Calculated properties

Calculations on TiWO$_5$(010) surface (space group #8) (slab thickness = 7.6 Å) with r2SCAN meta-GGA yield a surface energy σ of 0.6 J/m².
Calculations on the neutral Ti vacancy ($\mathrm{V_{Ti}}$) (site 1 of 3) in TiWCN (space group #143) (calculated in a cell of 36 atoms) with HSE06 hybrid DFT yield an average DOS within approximately ±0.4 eV of the Fermi level of 0.252 states/eV per atom.